Computed values

Crystal & Symmetry & Case & Theory & Remark & Result & expt. \\
\hline
TaNb2SbO10 & Pm & - & optB86b-vdW & - & calculated minimum vertical band gap 2.084 eV & - \\
orthorhombic NbTaSi & Ima2 & - & WC & - & calculated band gap Eg 0.00 eV & - \\
tetragonal TiNb3Ru4 & P4/mmm & under biaxial strain of -1.2% in the (001) plane & PBE & - & calculated band gap Eg 0.00 eV & - \\
hexagonal Ba2CuS3 & P-6 & - & PET-OMat-S (machine-learned potential) & without LO-TO splitting & maximum zone-center phonon frequency (no LO-TO splitting) 336 cm⁻¹ & - \\
Li2Al2SiGe3O12 & P1 & -1.6% uniaxial strain along [100] & PET-OMat-S (machine-learned potential) & - & strain energy per atom 1.408 meV per atom; uniaxial normal stress (compression negative) -2.574 GPa & - \\
orthorhombic Mg6CuSn & Amm2 & under biaxial strain of +1% in the (001) plane & CHGNet 0.3.0 (machine-learned potential) & - & strain energy per atom 0.436 meV per atom; average of the two in-plane principal stresses (tension taken as positive) 0.311 GPa & - \\
orthorhombic Ba2TiSnO6 & Amm2 & - & PBE & doubtful & directionally averaged hole effective mass (harmonic mean) 1.191 m₀ & - \\
GeSb2S2Te2 & - & nanosheet, both in-plane lattice constants changed by +1.6% & rVV10 & without LO-TO splitting & maximum zone-center phonon frequency (no LO-TO splitting) 221 cm⁻¹ & - \\
simple cubic Ge & Pm-3m & - & PBE & - & bulk modulus B 65 GPa & Ge (diamond, Fd-3m): bulk modulus 76 GPa \\
orthorhombic germanium monoxide (GeO) & Cmce & - & optB88-vdW & - & directionally averaged hole effective mass (harmonic mean) 1.408 m₀ & - \\
RuFe & R-3m & - & PBE & not the ground state & mean density of states in a window of roughly ±0.2 eV centred on EF 1.206 states/eV per atom; average electron speed at the Fermi level 3.893 10⁵ m/s; spin polarization P close to the Fermi level 0.34 %; largest atomic spin magnetic moment 2.097 μB; ΔE (vs. Cmmm phase) -94.62 meV per atom & - \\
rhombohedral ordered Mg0.75Zn0.25O & R-3m & uniaxially strained by +0.5% along [11-20] & r2SCAN & - & strain energy per atom 0.216 meV per atom; uniaxial normal stress (compression negative) 1.458 GPa & - \\